Computed values

- C3H5AuClN [P21/m, No. 11]: DSH computed E_g^dir 6.859 eV
- Lu2Se3 [R-3m, No. 166], in the unit cell of Lu2S3: HSE06+D3(BJ) computed E_g^dir 2.353 eV, median energy of optical excitations 5.634 eV
- CH8AsN3O4 [P21/c, No. 14]: HSE06+D3 computed E_g^dir 5.775 eV
- CSe2 [P42/mnm, No. 136]: HSE06+D3 computed E_g^dir 3.266 eV
- C16H10O4S10 [P-1], at 1 GPa: rVV10 computed E_g^dir 0.620 eV
- InSc3N4 [R3m], +2.4% biaxial strain in the (0001) plane: hybrid DFT (HSE06) computed E_g^dir 2.741 eV
- LaScAl2O6 [P4/mmm, No. 123]: DFT (LDA) computed E_g^dir 2.128 eV
- Ca2PbO4 [I4/mmm, No. 139], in the unit cell of Ca2ZrO4: evGW0@r2SCAN computed E_g^dir 3.591 eV